DFT results

At the MACE-MPA-0 (machine-learned potential) level, AgCuNiSn [Pm] (2 + 2 superlattice) shows a volume of 15.6 Å³ per atom. According to PBE+D3(BJ), Sb₄S₂TeSeI₄ [Pm] (2/2 superlattice) has a volume of 30.8 Å³ per atom. According to LDA, Ti₂Ni₂SiGe [R3m] (1/1 superlattice) has a volume of 13.9 Å³ per atom. According to LDA, PbSnF₂I₂ [P4mm] has a volume of 24.3 Å³ per atom. At the LDA level, Zn₂GeSe₄ [I-42m] shows a volume of 22.8 Å³ per atom. According to PBEsol, InAlGaN₂Sb [Cm] (2/2 superlattice) has a volume of 16.7 Å³ per atom. At the PBEsol level, CoPtSi2 [P4mm] shows a volume of 12.7 Å³ per atom. At the r2SCAN level, CsSnIBr2 [P4/mmm] shows a volume of 42.8 Å³ per atom.